Within BEEF-vdW on rev-vdW-DF2 geometries, an ordered monolayer of the phosphonic acid C18H39O3P (R-PO(OH)2 → RPO3* + H2, R = octadecyl) on bare Ir(111) substrate (4.49 molecules per nm², 2 per cell) (remark: not checked against measurements) is found to have a work function of the unfunctionalized surface of 5.72 eV.
The reaction O-H* + O-ZrCl3* → (O)2ZrCl2* + HCl (later ligand exchange; following O-H* + ZrCl4 → O-ZrCl3* + HCl; the grafted Zr is bonded to two O and one OH of the surface) on hydroxylated monoclinic HfO2(-111), with 2.3 terminal OH and 2.3 bridging OH per nm² (1.31 nm² cell) was studied in r²SCAN+rVV10, where its TS bond length of the new H-Cl bond equals 1.34 Å, its TS bond length of the scissile O-H bond equals 1.78 Å, its TS bond length of the scissile Hf-Cl bond equals 3.02 Å, its TS bond length of the scissile Zr-Cl bond equals 2.98 Å and its lower bound on the imaginary frequency of the transition state equals 235 cm-1.
Within r²SCAN+rVV10, the etch step *Ir + *OH + HBr(g) → *Ir-Br + H2O(g) (HBr turning OH into H2O; once the site has reacted with 1 HBr) on (110)-oriented IrO2 with a clean surface (1.20 nm² cell) (remark: not checked against measurements) is found to have an overall reaction energy, separated reactants to separated products of 0.61 eV, an overall reaction energy at the most favorable site found, separated reactants to separated products of -0.40 eV and a reaction energy to the adsorbed products, referenced to the separated reactants, excluding desorption of -2.05 eV.
the reaction NH* → H* + N* on Al/Ru-terminated RuAl(110) was studied in r²SCAN+rVV10//rev-vdW-DF2 (remark: the same calculation in rev-vdW-DF2 missed its lab check; the slab's lower magnetic state isn't used), where its activation energy from the adsorbed reactant equals 1.31 eV.
Within ωB97X-D3(BJ), gaseous WCl5(NMe3) (name: pentachloro(trimethylamine)tungsten) is found to have a Hirshfeld partial charge on tungsten of 0.49 e, a minimum Hirshfeld atomic charge q(Cl) of -0.18 e, a Hirshfeld charge of the most positive chlorine atom of -0.10 e, a Hirshfeld charge on the NMe3 ligand of 0.21 e, a Hirshfeld spin on W of 0.76 and a lowest Hirshfeld spin population on a single Cl atom of -0.01.
Within RPBE on r²SCAN geometries, K on Ti's site in Ti2AlC (P63/mmc) (remark: not checked against measurements) is found to have a solution energy of K relative to bulk K and bulk Ti of 6.28 eV.
The band of the bend of CH bonded to two C (mixed with the C-C stretch of CH bonded to two C; the 2nd highest in wavenumber of 9 such; one mode per cell) at the reacting site after the step N-H* + SiPh(OMe)3 → N-SiPh(OMe)2* + MeOH on β-Si3N4(0001) with 6.0 NH2/nm² and 6.0 NH/nm² (1.5 nm² cell) was studied in r²SCAN+rVV10 (remark: such values missed their lab check in r2SCAN+rVV10; the product may have lower forms), where its harmonic wavenumber equals 1455 cm-1.
Within HSE06 on r²SCAN geometries, an In atom (bonded to 5 O; to 6 O without the defect; 3.82 Å from the defect) at an O vacancy holding two H (charge 0; as two H on metals; the missing O was bonded to 1 Ga and 3 Zn; nearest metals Zn at 1.7 Å, Zn at 2.0 Å, Ga at 2.3 Å, Zn at 2.9 Å and Ga at 3.2 Å) in a-In–Ga–Zn–O with cation ratio In:Ga:Zn = 1:3:2 (remark: such values missed their lab check, which had only other elements; a learned potential made the glass) is found to have a ¹¹⁵In NMR quadrupolar coupling parameter C_Q of 233 MHz.